Calculated properties

| Compound | Functional | Valence offset (film less substrate) [eV] | Conduction offset (film less substrate) [eV] |
|---|---|---|---|
| orthorhombic AlInN₂(010) [wurtzite (10-10)]/rhombohedral silver indium oxide (112̄0) | r2SCAN+rVV10 with HSE06 band edges | 0.482 | 1.38 |
| P-4m2 InGaSb2(100) [zincblende (110)] on Pbcn AlTaO4(010) | r2SCAN+rVV10 with HSE06 band edges | 3.18 | -1.69 |
| cubic gallium antimonide (110)/cubic magnesium stannide (111) | r2SCAN+rVV10 with HSE06 band edges | -0.0700 | 0.503 |
| hexagonal lanthanum fluoride selenide (101̄0)/tetragonal Ga₂AsP(100) [zincblende (110)] | r2SCAN+rVV10 with HSE06 band edges | -1.10 | -0.415 |
| orthorhombic calcium titanate (100)/cubic Cu₃VS₄(110) | r2SCAN+rVV10 with HSE06 band edges | -2.35 | -0.423 |
| P63/mmc LiO(10-10) on F-43m AlAs(110) | r2SCAN+rVV10 with HSE06 band edges | 0.388 | 2.77 |
| P212121 BeO2H2(001) on Fm-3m PbTe(110), fit 3 | r2SCAN+rVV10 with HSE06 band edges | -4.22 | 2.99 |
| cubic SiGe(110)/cubic argon(111), coincidence cell 2 | r2SCAN+rVV10 with HSE06 band edges | 6.26 | -3.14 |